Computed values

With DFT-r2SCAN, we obtain for cubic GaAs (space group F-43m) ([221] tensile deformation with full transverse and shear relaxation) a stiffness of the softest long-wavelength acoustic wave (at 15% tensile strain) of 12.2 GPa.